Crystal, Space group, Case, Theory, Remark, Result
Co2NiK4O6, #12, -, PBE+U, -, total magnetic moment per atom 0.00 μB/atom
Ga2BP3, Imm2, -1.5% biaxial strain in the (001) plane, RPBE, -, average electron effective mass 0.30 m_0
ordered Sn0.2Si0.8C, #156, -0.8% biaxial strain in the (0001) plane, GGA-PBEsol, -, total energy per atom referenced to zero strain 2.402 meV atom⁻¹; average in-plane stress (tensile positive) -4.183 GPa
Hf2ZrPb3O9, #65, -, r²SCAN, doubtful, average electron effective mass 0.29 m_0